DFT results

r2SCAN with HSE06 band edges run on Ag₂Zn₃F₈ [C2/m, #12], Li incorporated on the Zn sublattice, 2a position with (x, y, z) = (0, 0, 0) (remark: further charges may be stable; Its formation energy is below zero at every Fermi level, so either the crystal takes up this defect in bulk, or a competing phase that would limit it isn't listed) finished: (0/1-) defect level above the top of the valence band = 2.10 eV, (0/1-) defect level below the bottom of the conduction band = 1.50 eV